First-principles data

Crystal, System, Theory, Remark, Initial-state ΔBE(O 1s) vs. the O mean in the defect-free film [eV], Change in the atom's initial-state O 1s binding energy on introducing the defect [eV]
non-crystalline InGaZnO4, "O atom (bonded to 1 In, 2 Ga and 1 Zn; 2.77 Å from the defect) at an O vacancy holding one H (charge -1; as H on metal; the missing O was bonded to 1 In, 1 Ga and 1 Zn; nearest metals Zn at 2.0 Å, In at 2.1 Å, Ga at 2.2 Å, Ga at 2.6 Å and Ga at 2.9 Å)", DFT-r2SCAN, "not checked against measurements; a learned potential made the glass; it may ionize in a larger cell; metals trap two of the electrons, and in HSE06 such forms are almost never as stable as charge +1; without the cell's charged background, about 0.2 eV higher per unit of positive charge; with the core hole its sign may differ", 0.01, 0.19